Computed values

1. Co$_2$AgCu (P3m1, #156): N12 (remark: doubtful: it includes the strain energy of another functional's geometry) ΔE$_f$ 0.20 eV atom⁻¹
2. MnIr$_4$Ga$_3$ (I4/mmm, #139), Mg incorporated on the Mn sublattice, 1 out of 4: DFT-r2SCAN mean density of states in a window of roughly ±0.4 eV centred on E$_F$ 0.211 states/eV per atom, spin polarization near the Fermi level 43.32 %, total spin moment m$_s$ of the cell 13.43 μ_B, maximum local spin moment 3.943 μ_B
3. Mo2SSe2Te, neutral Mo vacancy (next to 2 S, 2 Se and 2 Te) in a sheet, 36-atom cell: DFT-HSE06 (remark: doubtful) conduction band minimum below the vacuum level 4.65 eV
4. HfZr2TiN4 (P-6m2), W substituting for Ti, 1 in 4: DFT-PBEsol mean density of states in a window of roughly ±0.4 eV centred on E$_F$ 0.314 states/eV per atom
5. BaYF$_5$ (C2/c, #15), Se incorporated on the F sublattice (2-fold site), 1 out of 20: DFT-HSE06 a 4.925 Å, lattice parameter b 15.87 Å, unit-cell parameter c 5.930 Å, ⟨d$_{NN}$⟩ (dopant site, 2-fold coordination) 2.908 Å, atomic volume change ΔΩ/Ω$_0$ 8.931 %
6. ScZr$_4$In$_5$ (P4/mmm, #123), (101) surface, 9.3 Å thick: DFT-HSE06 E$_{vac}$ − E$_F$ 3.64 eV
7. Y6NiSiGe (P-6): LAK (remark: doubtful: it includes the strain energy of another functional's geometry) alloy formation enthalpy from the P$\bar{6}$2m parent compounds Y$_6$NiSi$_2$ and Y$_6$NiGe$_2$ -0.810 meV/atom
8. B$_4$PAs$_2$Sb (R3m, #160), (11$\bar{2}$0) surface, 8.5 Å thick: HISS+SOC valence band maximum below the vacuum level 5.62 eV
9. Pd2Au3CuSn6 (C2/m): DFT-HSE06 calculated band gap 0.00 eV
10. rutile lead dioxide, (001) surface, 6.8 Å thick: DFT-r2SCAN valence band maximum below the vacuum level 7.11 eV
11. NaCl-type gadolinium phosphide, (001) surface, 11.3 Å thick: DFT-HSE06 E$_{vac}$ − E$_F$ 3.97 eV
12. Pd2AgTe4 (Fd-3m), Na substituting for Ag, 1 in 8: SG4 (remark: doubtful) substitution energy E$_{sub}$ -0.48 eV
13. CdHgZnSe$_3$ (P3m1, #156), neutral Hg vacancy (site 1 of 2), 36-atom simulation cell, with respect to the elemental phases: MS-B86bl (remark: doubtful: it includes the strain energy of another functional's geometry) ΔE$_f$ 1.87 eV
14. InSe$_2$, neutral In vacancy in a sheet, 24-atom cell, In-rich growth conditions: SevenNet-l3i5 (machine-learned potential) ΔE$_f$ 2.50 eV
15. 1T-tin disulfide, Cu incorporated on the Sn sublattice, 1 out of 9: EV93 total spin moment m$_s$ of the cell 0.998 μ_B, maximum local spin moment 0.255 μ_B
16. FeRhNi6 (P4/mmm), Mn substituting for Fe, 1 in 4: DFT-r2SCAN (remark: doubtful: it includes the strain energy of another functional's geometry) substitution energy E$_{sub}$ -0.38 eV
17. Ba$_2$SeTe (Pmmn, #59): DFT-PBEsol ΔE$_f$ -1.92 eV atom⁻¹
18. defect stannite ZnGa2Se4 (I-42m), neutral Ga vacancy, 35-atom cell: r2SCAN+D3(BJ) (remark: doubtful: the moment doesn't fit the electron count, so bands are partly filled on this k-mesh) total spin moment m$_s$ of the cell 2.852 μ_B, maximum local spin moment 0.357 μ_B
19. AgSnMnTe$_3$, film with its surfaces parallel to the (001) planes, ~9 Å thick, indexed on the ordered crystal's axes, outermost Te replaced by S: DFT (LDA) net spin moment 0.67 μ_B/atom
20. NaAlI4 (I-4), (100) surface, 10.7 Å film: DFT-HSE06 calculated band gap 4.86 eV
21. RbKCu$_2$H$_4$ (F$\bar{4}$3m, #216): DFT-HSE06 isotropic Poisson ratio (VRH) 0.258, longitudinal sound speed in the polycrystalline material 4.255 km s⁻¹, polycrystalline shear wave velocity 2.430 km s⁻¹, Θ$_D$ (elastic) 328.3 K
22. AlGaPSb (Pm): vdW-DF2 compression modulus 48 GPa
23. CsRbPtC$_2$ (P3m1, #156), (11$\bar{2}$0) surface, 5.5 Å thick: MACE-MPA-0 (machine-learned potential) surface formation energy 0.13 J m-2
24. Zr6GaBi (Pm-3): DFT-HSE06 mean density of states in a window of roughly ±0.4 eV centred on E$_F$ 0.962 states/eV per atom